{"compound": "MgYCu2", "space_group": "P4/mmm", "method": "WC", "computed VBM–CBM gap [eV]": 0.00}
{"compound": "Pb3As4", "space_group": "P-43m", "method": "rev-vdW-DF2", "computed VBM–CBM gap [eV]": 0.00}
{"compound": "cubic Fe₃Al intermetallic", "space_group": "#225", "system": "+3.6% (111) biaxial strain", "method": "LAK", "V/N [A^3/atom]": 13.6}
{"compound": "orthorhombic BaLa₂O₄ (barium lanthanum oxide)", "space_group": "#63", "method": "HSE12s", "remark": "without LO-TO splitting", "highest Γ-point phonon frequency [cm^-1]": 531}